[WC] Pb2CdSn2S5 (R-3m), +1.5% biaxial strain in the (0001) plane, other dimensions held: energy relative to the unstrained cell = 5.004 meV/atom, mean in-plane stress, positive in tension = 2.099 GPa
[GW (G₀W₀@PBEsol)] Na4BaBi2 (R-3m): theoretical smallest direct gap = 0.658 eV
[PBEsol] PbNa2I4 (Cmmm), -2.4% biaxial strain in the (001) plane: energy relative to the unstrained cell = 3.049 meV/atom, mean in-plane stress, positive in tension = -0.566 GPa
[PBEsol] NiRbSbF6 (P3): bulk modulus = 23 GPa
[PBEsol] ordered Nb0.4Ta0.6 (C2/m): lowest optical phonon at the zone centre (negative if imaginary) = 75.64 cm⁻¹
[DD-r²SCANH] In2Ag2SeSTe2 (P1): theoretical band gap = 1.2 eV
[r²SCAN+SOC] Mg2PtCu (Cmmm), on the lattice of Mg2PtPd: density of states within about 0.2 eV of the Fermi level = 0.318 states/eV per atom
[PET-OMat-S (machine-learned potential)] ordered Hf0.75Ti0.25C (I4/mmm): energy of formation = -0.9 eV/atom
[LDA] Co2Mo (Fd-3m): density of states within about 0.2 eV of the Fermi level = 1.727 states/eV per atom, spin polarisation near the Fermi level = -9.50 %, largest spin moment on one atom = 0.322 μB
[HSE06] Sc2MgCAs (P4/mmm), on the lattice of MgSc2CSb: theoretical band gap = 0.0 eV
[r²SCAN] Ga4Cu2As2SeS3 (C2): mean distance from Se to its 4 nearest neighbours = 2.441 Å, mean distance from S to its 4 nearest neighbours = 2.320 Å
[PBEsol] BiLuO3 (R3c) (remark: doubtful): lattice thermal conductivity along the c axis at 300 K = 3.457 W/(m K)